- monoclinic ordered Cs1.5Na0.5ThS3 (space group #12): r2SCAN+rVV10 shifted to the HSE06 gap refractive index along c* at a wavelength of 589 nm 2.17, index of refraction for b-polarized light (589 nm) 2.23, na(589 nm) 2.23
- orthorhombic Mg11Cu4In9 (space group #65): r2SCAN bulk resistivity times mean free path along the axis where the product is largest 17.4 ×10⁻¹⁶ Ω m²